DFT results

Calculations on randomly placed Os atoms on Al sites in Os2Al3 (space group I4/mmm) (6.0 per 100 lattice sites, or 10% of the Al sites, begun with parallel moments) with DFT (PBEsol) yield a typical distance from Os to the nearest Os of 2.68 Å, a typical distance from Os to the nearest Al of 2.52 Å and a typical distance from Al to the nearest Al of 2.69 Å.